{"formula": "antipolar orthorhombic (Pbca) ZrO2 doped with 6.25 cat.% Ca, charge-compensated by oxygen vacancies on 3.12% of the O sites", "case": "Zr30Ca2O62 SQS supercell, one configuration, matched to the polar phase's (001) plane at +2% biaxial strain, own lowest-energy orientation", "xc": "r2SCAN+rVV10", "average effective coordination number of Ca": 5.9, "mean bond length of calcium atoms [Å]": 2.330, "average effective coordination number of Zr": 6.6, "mean bond length of zirconium atoms [Å]": 2.150, "average effective coordination number of O": 3.4, "mean bond length of oxygen atoms [Å]": 2.153}
{"formula": "perovskite-type CaTiO3 containing 2 K on Ca sites and 2 Nb on Ti sites per 8 formula units", "case": "one SQS, stress-free, space group Cc", "xc": "r2SCAN+rVV10", "remark": "not checked against measurements", "effective CN of Ca atoms": 8, "largest calcium shift from the ideal position [Å]": 0.41, "avg. bond distance for Ti [Å]": 1.940, "smallest nearest-neighbor distance around Ti [Å]": 1.806, "effective CN of Ti atoms": 5.5, "largest titanium shift from the ideal position [Å]": 0.19}
{"formula": "Ca/W co-doped orthorhombic Pbcn HfO2 with 3.12% Ca and 3.12% W on the cation sites", "case": "no applied stress, one SQS realization with cell contents Hf30CaWO64", "xc": "r2SCAN+rVV10", "average effective coordination number of Ca": 5.9, "mean bond length of calcium atoms [Å]": 2.265, "average effective coordination number of Hf": 5.8, "mean bond length of hafnium atoms [Å]": 2.078, "average effective coordination number of W": 5.6, "mean bond length of tungsten atoms [Å]": 1.915}